Calculated properties

InGaTeSe [P63mc, #186] was studied in HSEsol, where its mean atomic volume equals 29.9 Å³/atom.

Within r2SCAN meta-GGA, TlHf2V3O12 [R-3c] is found to have a mean atomic volume of 16.9 Å³/atom.

Within HSE06 hybrid DFT, SnS2 [Fd-3m] is found to have a mean atomic volume of 23.6 Å³/atom.

Within r2SCAN meta-GGA, Ti3CN2 [C2/c, #15] is found to have a mean atomic volume of 9.7 Å³/atom.

SrCuP3 [P212121] was studied in r2SCAN meta-GGA, where its mean atomic volume equals 19.7 Å³/atom.

Within r²SCAN+rVV10, HgCd3As2Br2 [P2/m, #10] is found to have a mean atomic volume of 28.5 Å³/atom.

Within r2SCAN meta-GGA, CaCeN2 [I41/amd, #141] is found to have a mean atomic volume of 15.6 Å³/atom.

MgZr3N4 [P63/mmc, #194] was studied in DFT (PBEsol), where its mean atomic volume equals 11.5 Å³/atom.

PtPo7O16 [C2, #5] was studied in DFT (PBEsol), where its mean atomic volume equals 13.5 Å³/atom.

GeTa8TeO25 [I-4] was studied in HSE06 hybrid DFT, where its mean atomic volume equals 13.3 Å³/atom.

Within r2SCAN meta-GGA, Be2GeSiP4 [I-4, #82] is found to have a mean atomic volume of 17.1 Å³/atom.

SnGeTeS [R3m, #160] was studied in r²SCAN+rVV10, where its mean atomic volume equals 26.3 Å³/atom.

Ba2BiCdO6 [I4/m, #87] was studied in r2SCAN meta-GGA, where its mean atomic volume equals 15.4 Å³/atom.

YVH6 [C2/m, #12] was studied in r2SCAN meta-GGA, where its mean atomic volume equals 8.1 Å³/atom.

ScGeTe3 [R-3, #148] was studied in r2SCAN meta-GGA, where its mean atomic volume equals 32.6 Å³/atom.

Within r2SCAN meta-GGA, HfPo7O16 [C2/c, #15] is found to have a mean atomic volume of 14.6 Å³/atom.